DFT results

Au-Al divacancy in AuAl2 [Fm-3m] was studied in r2SCAN + transition-state theory with r2SCAN vibrations (remark: this method missed its lab check on diffusion in compounds; a lower path may exist), where its lg D of the migrating defect, D in cm² s⁻¹, 300 °C equals -12.1. A C atom (bonded to 3 H and C; C-C 1.52 Å) of intact adsorbed SiH3(NiPr2) on InGaZnO₄ (amorphous, bare surface) (surface coverage 0.86 nm⁻²) was studied in r2SCAN ΔSCF on r2SCAN+rVV10 geometries (remark: not checked against measurements; one small patch, and a learned potential made the glass; partly dissociated, with a bond stretched by over 18%; at best metastable, as a reacted form is lower; a bond of the surface opens), where its C 1s XPS chemical shift referenced to the C atom bonded to C and 3 H in the free SiH₃(NiPr₂) molecule equals 0.85 eV, its initial-state contribution to the C 1s core-level shift relative to C bonded to 3 H and C in gas-phase SiH₃(NiPr₂) equals 1.96 eV and its C 1s BE shift due to final-state effects (ref. C bound to 3 H and C in SiH₃(NiPr₂) vapour) equals -1.11 eV. the gas-phase dissociation ReO3(OMe) → ReO3 + OCH3 was studied in r2SCAN-D4//ωB97X-D3(BJ) (remark: not checked against measurements), where its D_0 equals 4.23 eV. Substitutional Ru on the Ti site at the maximum of the generalized stacking fault energy (GSFE) curve for 1/2[1-10] slip on the (110) plane in TiN (titanium nitride) [Fm-3m] was studied in PBEsol on r2SCAN geometries (remark: not checked against measurements; the reference site may not be converged), where its E_seg at the site nearest the fault plane, negative for binding equals -1.050 eV. An ordered monolayer of the silanetriol C11H24O3Si (O-H* + R-Si(OH)3 → O-Si(OH)2R* + H2O, R = undec-10-enyl) on α-quartz SiO2(0001) with 9.7 geminal silanols per nm² (3.25 molecules per nm², 2 per cell) was studied in BEEF-vdW on rev-vdW-DF2 geometries (remark: this kind of calculation missed its lab check; such changes were mostly too negative; the silanes aren't cross-linked; includes a rearrangement of the surface), where its WF shift vs. uncoated substrate (flat-band vacuum-level step) equals -0.55 eV. non-polar orthorhombic (Pbcn) HfO2 with Dy on 6.25% of the cation sites and compensating vacancies on 1.56% of the O sites (stress-free, one quasi-random Hf30Dy2O63 cell) was studied in PBEsol (remark: not checked against measurements), where its shortest axis of the pseudocubic unit cell equals 4.956 Å, its second-longest pseudocubic lattice parameter equals 5.201 Å and its longest pseudocubic axis equals 5.662 Å. Within B3LYP-D4/C-PCM, Si(OH)₃-NHSiH₃ dissolved in water (dash indicates the target bond, before onset of attack) is found to have an interatomic distance r(Si-N) for the bond to the departing group of 1.702 Å. Within PBEsol on r2SCAN geometries, an extra B atom in amorphous Ta4N5 (relaxed from the largest voids, mean over sites) (remark: the same calculation in r2SCAN missed its lab check; a learned potential made the glass; the glass settled further at some sites; single hops understate the barrier to diffusion) is found to have a minimum single-hop barrier of 1.27 eV and an E_sol at the saddle point of the easiest hop, referenced to bulk B of 1.32 eV. aqueous-phase [Nb(C₆H₅O₇)(OH)₃]− (distorted octahedral, singlet, ligand bound by 1 alcohol O and 2 carboxyl O, protonated at carboxyl O; ligand, in any protonation state: citrate) was studied in B3LYP-D4/C-PCM with no outer waters, where its O-H bond distance (most positive H) equals 0.970 Å, its zero point energy E_ZP equals 410.9 kJ mol⁻¹ and its niobium coordination number (CN) equals 6. Within r2SCAN + Boltzmann transport, ScCu₂Si₂ (scandium copper silicide) [I4/mmm] (remark: this method missed its lab check) is found to have an a-axis phonon-limited resistivity at 295 K of 9.29 uOhm cm, an electrical resistivity due to phonon scattering at 295 K, current along c of 10.5 uOhm cm and an orientationally averaged phonon-limited resistivity at 295 K of 9.66 uOhm cm. D8m V₅Si₃ (r²SCAN geometry) was studied in PBEsol, where its ρλ along the a axis at constant λ equals 23.3 ×10⁻¹⁶ Ω m², its c-axis ρ₀λ figure of merit in the constant-mean-free-path approximation equals 26.5 ×10⁻¹⁶ Ω m² and its ρλ product (constant mean free path, from the direction-averaged conductivity) equals 24.3 ×10⁻¹⁶ Ω m². Within r2SCAN+rVV10//rev-vdW-DF2, CH2CHC adsorbed on Co/Si-terminated CoSi(100) precovered with 15.4 Si per nm² (1.17 nm² cell) (remark: the same calculation in rev-vdW-DF2 missed its lab check on clean surfaces; the slab's lower magnetic state isn't used) is found to have an E_form using CH₄ gas and H₂ gas as references of 3.21 eV and a ΔE_ads relative to the clean surface (positive = weaker adsorption) of -0.29 eV. the gas-phase reaction PH2(NH2) → PH + NH3 was studied in CCSD(T)//PBE0-D3(BJ) (remark: not checked against measurements; the products need a change of spin), where its enthalpy of activation at 298 K (one step) equals 242.7 kJ mol⁻¹. Within PBEsol, Ta on the Ga site (TaGa) in beta-Ga₂O₃ [C2/m] (defect with net charge +2 on a six-coordinate (octahedral) Ga site) is found to have a Ta self-force constant along the softest principal axis of 25.6 eV/Å², an intermediate principal value of the onsite force-constant tensor Φ_ii of the tantalum atom of 30.2 eV/Å² and an on-site IFC of Ta (stiffest axis) of 35.0 eV/Å². Within PBE0-D3(BJ)/SMD//B3LYP-D4 with no outer waters, the aqueous conversion of [Y(H3SiO4)(H2O)7]²⁺ (dodecahedral, singlet, ligand bound by 1 O, protonated at O ×3) to [Y(H3SiO4)(H2O)6]²⁺ (capped trigonal prismatic, singlet, ligand bound by 1 O, protonated at O ×3) (balanced by liquid water; ligand, in any protonation state: silicate) (remark: not checked against measurements) is found to have a ΔG° at 25 °C of 2.5 kJ mol⁻¹. Within r2SCAN, interstitial molecular O₂ in amorphous In-Ga-Zn-O with In:Ga:Zn of 2:1:2 (void-adjacent site, q = 0 geometry: triplet O₂, no metal bond on one O, d(O–Zn) = 2.44 Å for the other, E_F = E_CBM, referenced to gas-phase O₂) (remark: a learned potential made the glass; not checked against measurements, and a related check on crystals missed; without dispersion; one site in one model; includes a lasting rearrangement of the glass) is found to have an energy required to form the defect in charge state -1 of 0.14 eV. Within HSE06 on r2SCAN+rVV10 geometries, a freestanding (010)-oriented HfO₂ thin film 6 cation layers thick, cut from the ferroelectric orthorhombic Pca2_1 phase (bulk P along [001], HCl surface density of 2 per 26 Å² on each of the two faces) (remark: not checked against measurements) is found to have an E_surf (mean of both faces, relative to the crystal and free HCl at 0 K) of -0.14 J m-2, an E_rel w.r.t. monoclinic P21/c bulk and HCl(g) at 0 K of 34.3 meV per cation, a bulk energy of the parent phase with respect to monoclinic P21/c bulk of 72.4 meV per cation and a ΔE per adsorbed HCl with respect to the clean film (negative when adsorption is favored) of -1.698 eV. C [Fd-3m] (tensile axis [100], superimposed isotropic tension held at 2 GPa, remaining stresses relaxed, with the hydrostatically expanded crystal as the stress and strain reference) was studied in r2SCAN, where its strain perpendicular to both the pulling direction and [010] at 30% axial extension equals 1.6 %, its strain perpendicular to both the pulling direction and [010] at 32.5% axial extension equals 2.1 %, its strain perpendicular to both the pulling direction and [010] at 35% axial extension equals 2.6 %, its strain perpendicular to both the pulling direction and [010] at 37.5% axial extension equals 3.1 %, its strain perpendicular to both the pulling direction and [010] at 40% axial extension equals 3.7 % and its strain perpendicular to both the pulling direction and [010] at 42.5% axial extension equals 4.2 %. Within HSE06, S_Sn substitutional impurity in free-standing monolayer SnS with a puckered honeycomb lattice is found to have a most positive stable charge state of 2 e and a most negative stable charge state of -2 e. anatase-phase TiO₂ in which 1 Be and 2 Ta replace Ti atoms in a cell of 16 formula units (most stable of the configurations tested, unstressed, P1 space group, axes in the ideal anatase setting with a ≤ b) was studied in r2SCAN+rVV10 (remark: not checked against measurements; includes local shifts around the defects), where its mean polar off-centring of titanium along the a axis equals 0.013 Å, its avg. Ti polar shift ∥ b equals 0.001 Å and its polar displacement parallel to c averaged over titanium sites equals 0.010 Å. Within vdW-DF2, MgCp2 adsorbed on bare Mo(110) (not dissociated, surface concentration 0.89E14 cm-2) (remark: partly dissociated, with a bond stretched by over 18%) is found to have a min. d(Mg–Mo), adsorbate Mg to surface Mo of 2.90 Å. An H atom (neighbours Zn at 1.73 Å (which has 4 O), Zn at 1.76 Å (4 O); nearest O at 2.44 and 2.47 Å) at interstitial H (charge 0; as H on metal; nearest metals Zn at 1.7 Å, Zn at 1.8 Å, Zn at 2.9 Å, Zn at 3.2 Å and Zn at 3.2 Å) in a-In-Zn-O (cation ratio In:Zn = 1:5) was studied in LAK on r2SCAN geometries (remark: a learned potential made the glass; this form is never the stable one in HSE06), where its s contribution to the local spin moment in the PAW sphere equals 0.143 electrons. polar orthorhombic (Pca21) ZrO2 with Y on 6.25% of the cation sites and compensating vacancies on 1.56% of the O sites ((001) film at -1% biaxial strain, one quasi-random Zr30Y2O63 cell) was studied in HSE06 on r2SCAN+rVV10 geometries (remark: not checked against measurements), where its calculated band gap E_g (counting any defect levels) equals 4.85 eV. Within r2SCAN-D4//ωB97X-D3(BJ), the gas-phase dissociative electron attachment e⁻ + OEt → MeCHO + H⁻ (parent molecule: ethoxyl radical) (remark: not checked against measurements; a structure keeps a stray imaginary mode) is found to have a thermodynamic threshold energy at 0 K of 0.18 eV. a freestanding (101)-oriented ZrO₂ thin film 8 cation layers thick, cut from the ferroelectric orthorhombic Pca2_1 phase (polar axis along c, 1 O replaced by NH on each surface per 37 Å² cell) was studied in HSE06 on r2SCAN+rVV10 geometries (remark: not checked against measurements; it may have no barrier to the lower form; sensitive to the arrangement of H; only metastable), where its difference in vacuum energy level, positively poled face minus negatively poled face equals -2.43 eV and its change in ionization potential relative to the bare film (from the bulk VBM, averaged over both surfaces) equals -0.22 eV. The reaction Hf(OtBu)4 → C16H35HfO4* + H* (by C-H scission; Hf(OtBu)4 = tetrakis(tert-butoxo)hafnium) on clean W(110) (1.48 nm² surface unit cell) was studied in r2SCAN+rVV10, where its Bader atomic charge of the W atom taking part in the reaction, at the transition state equals 0.25 e, its Bader atomic charge of the C atom taking part in the reaction, at the transition state equals -0.25 e and its Bader atomic charge of the H atom taking part in the reaction, at the transition state equals -0.13 e. Within scalar-relativistic PBE0, the Na–Ta pair (neutral atoms, isolated) (lowest electronic state found, relative to the separated-atom limit) (remark: not checked against measurements; lacks spin-orbit coupling, which matters here) is found to have an energy relative to the separated atoms at R = 0.9 Å of 140.2 eV, an energy relative to the separated atoms at R = 1 Å of 92.57 eV, an energy relative to the separated atoms at R = 1.1 Å of 62.22 eV, an energy relative to the separated atoms at R = 1.2 Å of 41.28 eV, an energy relative to the separated atoms at R = 1.3 Å of 27.20 eV and an energy relative to the separated atoms at R = 1.4 Å of 18.10 eV. Within r2SCAN-D4//ωB97X-D3(BJ), gaseous CoCl(CO)3 (name: tricarbonylchlorocobalt) (remark: a ground state's spin is unsure) is found to have a singlet–triplet splitting ΔE_ST (singlet minus triplet, no ZPE) of 0.27 eV. Within HSE06, migration of the Au interstitial in zinc-blende SiGe (an ordered alloy, path: the lowest for long-range travel, charge +1) (remark: a rival form or path lies close; not checked against measurements) is found to have a lowest eigenvalue of the saddle-point elastic dipole tensor relative to the orientation-averaged ground state (positive for lattice expansion) of -2.5 eV, an intermediate principal value of the saddle-point elastic dipole tensor relative to the orientation-averaged ground state (positive = expansive) of -1.6 eV and a largest eigenvalue of ΔP_ij = P_ij(saddle) − ⟨P_ij(ground state)⟩ averaged over orientations (positive for lattice expansion) of -0.7 eV. V_O near the m-HfO₂(001)/a-SiO₂ interface (2.2 Å into the amorphous SiO2 from interface 1, total charge 0, reaction: Si-Si + H2 → Si-H + H-Si) was studied in HSE06 (remark: one path at one site in one model; an end point may not be fully relaxed; may include a change elsewhere in the stack; the path dips below its end; not checked against measurements), where its reaction energy, ΔE equals -0.53 eV. Within HSE06, F interstitial in amorphous In-Ga-Zn-O (In:Ga:Zn = 1:1:4) (at a site where it rests at charge -1 as a fluoride ion, with F bonded to Zn at 2.01 Å, In at 2.40 Å, Zn at 2.49 Å, In at 2.57 Å, Fermi level at the conduction band minimum, against ½F2) (remark: a learned potential made the glass; not checked against measurements; one site in one model) is found to have an energy required to form the defect in charge state -1 of -2.70 eV. a shorted ferroelectric capacitor with P4mm BaTiO₃(001) meeting the terminal Ru plane of RuAl(001) at both interfaces (16 cation planes thick, ending in TiO2 below and BaO above, CsCl-type RuAl strained to fit the film, abrupt single-domain model) was studied in RPBE on r2SCAN+rVV10 geometries (remark: not checked against measurements; the electrode is strained by up to 5.9%; carriers spilled into the film in r2SCAN+rVV10, so barriers and fields reflect a pinned band edge, not the interface), where its Δ[(φ_n,top + φ_n,bottom)/2] between polarization states (up − down) equals 0.26 eV.